Calculated properties

- cubic V6ReGa [Pm-3]: r²SCAN bulk modulus 213 GPa
- Sr11CdV24O72 [Pm]: r²SCAN energy of formation -2.77 eV per atom
- orthorhombic La2CuGe6 [Amm2]: r²SCAN net moment 0.00 μB per atom
- triclinic AcIn3Al8Sb12 [P1]: HSEsol calculated band gap with spin-orbit coupling 0.80 eV, density 5.07 g/cm³, energy above competing phases 88 meV/atom
- Pr2NiIr3 [R-3m]: r²SCAN energy of formation -0.63 eV per atom
- orthorhombic Bi2SiO5 [Cmc2_1]: an optimally tuned hybrid with spin-orbit coupling calculated band gap 4.39 eV
- tetragonal Li2CdTiO4 [I-42m]: HSE06 calculated band gap 4.53 eV
- tetragonal Rb2HgCl2F2 [I4/mmm], (001) face: HSE06, as a correction to r2SCAN+rVV10 ionisation energy by HSE06 7.03 eV, electron affinity by HSE06 3.43 eV